DFT results

carbon at the coincidence-lattice interface of iridium (111) with the tantalum-terminated (0001) face of WC-type TaN, area per solute 1.02 nm², supercell with 16:13 surface cells, rotation angle 13.9°, in-plane strains in TaN of 2.7% and 2.7%; RPBE (remark: the same calculation in r2SCAN missed its lab check; an idealized interface, with no sites tried inside the TaN; the conductor would break within itself first); change in Griffith work of interfacial separation per solute atom (Rice-Wang, negative if embrittling), solute on the TaN fracture surface -1.23 eV
CH3C(CH3)NH* on Mo(321); rev-vdW-DF2 (remark: this method missed its lab check); E_ads (negative if bound) -2.37 eV; energy of formation from CH4(g), NH3(g) and H2(g) 0.76 eV